Calculated properties

Crystal; Symmetry; System; measured; Method; Remark; Result
BeCu2S4Zr; Ama2; -; -; PET-MAD-S 1.6 (machine-learned potential); -; bulk modulus 89 GPa
Ti3Ni13; P-6m2; -; -; MACE-MPA-0 (machine-learned potential); -; formation energy -0.33 eV per atom
NaAg2InCl6; R3; -; -; DFT-HSE06; -; computed band gap 3.27 eV
Fe3NiPd2; Imma; ε_biax = -0.8% in the (001) plane; -; DFT-r2SCAN; -; net magnetic moment 1.75 μB per atom
PdRb2SSe; C2/m; ordered C2/m structure with 100% unlike-atom pairs; -; DFT-HSE06; -; energy relative to the Imm2 order 0.952 meV/atom
AgBaCuO4Sr; Pmmm; -; -; DFT-PBEsol; -; computed band gap 0.00 eV
Sn4SeS3; Pm; -3.6% biaxial strain in the (010) plane; -; DFT-HSE06; -; volume 24.2 Å³ per atom
AsC2Hf4Mg; P-6m2; +1.6% uniaxial strain parallel to [0001]; -; TASK; -; density of states within about 0.2 eV of the Fermi level 0.436 states/eV per atom
AsCaCu; P6_3/mmc; -; -; rMS-RPBEl; -; volume 20.5 Å³ per atom
Nb2Ni; Cmmm; Amm2 order; -; DFT-HSE06; doubtful: it includes the strain energy of another functional's geometry; formation energy 0.05 eV per atom
TiCoCuAl; F-43m; -; -; DFT-r2SCAN; -; formation energy -0.39 eV per atom
Ag2CdSnSe2Te2; Ama2; -; -; OFR2; -; density of states within about 0.4 eV of the Fermi level 0.377 states/eV per atom
FeNi5; P-62m; fixed PdNi5 cell; -; DFT-PBEsol; -; "density of states within about 0.2 eV of the Fermi level 1.141 states/eV per atom; spin polarisation near the Fermi level -70.70 %; largest spin moment on one atom 2.811 μB; magnetocrystalline anisotropy (positive for an easy axis) 0.021 meV/atom; magnetocrystalline anisotropy per volume (positive for an easy axis) 0.296 MJ/m³; orbital moment of the most magnetic element 0.052 μB"
Au2BiScSe4; Amm2; -; -; vdW-DF-cx; -; volume 26.6 Å³ per atom
Co4Ge3Ti; I4/mmm; -; -; AM05; -; formation energy -0.35 eV per atom
Li4P2Pb; R-3m; -; -; MACE-MPA-0 (machine-learned potential); -; bulk modulus 22 GPa
Au4Ca3Sr; P3m1; -; -; DFT-HSE06; -; computed band gap 0.00 eV
CGe2Mn2Zr2; I4/mmm; -; -; PBEsol+DMFT; -; "largest lasting moment of a d shell in the paramagnet 1.081 μB; largest instantaneous moment of a d shell 2.159 μB; mass enhancement of the quasiparticles 2.440"
Rb3CrO4; I-42m; on the lattice of K3CrO4; -; DFT-PBEsol; -; "mean distance to the nearest neighbour 2.073 Å; mean distance from the Rb site to its 4 nearest neighbours 2.700 Å"
S2Ta; P4_2/mnm; -; S2Ta (hexagonal, P63/mmc): density 6.86 g/cm³; DFT-r2SCAN; -; "density 6.734 g/cm³; mean distance to the nearest neighbour 2.418 Å; lattice constant a 6.000 Å; lattice constant c 3.358 Å; mean distance from the S site to its 3 nearest neighbours 2.446 Å"
BaBrHSe; P6_3mc; -; -; RPA@r²SCAN; -; formation energy -1.55 eV per atom
double perovskite Ba2MnO6W; -; -; -; vdW-DF-cx; "not the ground state; doubtful: the gap is so narrow that the bands may be crossed or inverted"; computed band gap 0.10 eV
Al4As3InSb2; I-4m2; -; -; SevenNet-0 (machine-learned potential); -; volume 27.1 Å³ per atom
C6H4ClNO; P2_1; ε_biax = +1% in the (100) plane; -; rVV10; doubtful; hole mass (harmonic mean over directions) 2.314 m_e
Hf3SSe3Te2; P3m1; -; -; N12-SX; -; density of states within about 0.2 eV of the Fermi level 0.099 states/eV per atom
TiSnS2Se2; Cm; -2.4% uniaxial strain along [010]; -; HISS; -; computed band gap 0.00 eV
Ge2HfN8Si3; Pm; -; -; DFT-r2SCAN; -; volume 12.0 Å³ per atom
Y3NiZn2Al3; P-62m; +2% uniaxial strain along [0001]; -; DFT-r2SCAN; -; computed band gap 0.00 eV
Ag2Cu4Ni3Sn3; P3m1; -; -; MS-B86bl; -; density of states within about 0.4 eV of the Fermi level 0.392 states/eV per atom
BaAgLiSe2; Cmme; -; -; r²SCAN+D3(BJ); doubtful; mean electron effective mass 0.23 electron masses
Hg2MgTe5Zn2; R3m; ordered R3m structure with 36% unlike-atom pairs; -; PET-OMat-S (machine-learned potential); -; volume 33.4 Å³ per atom
C4Mo2SiZr; P3m1; ε_biax = -0.5% in the (11-20) plane; -; DFT-r2SCAN; -; "lattice constant a 3.422 Å; lattice constant c 10.09 Å; density 5.803 g/cm³; mean distance to the nearest neighbour 1.981 Å; shortest distance from Zr to its first shell of neighbours 2.130 Å; longest distance from Zr to its first shell of neighbours 2.348 Å"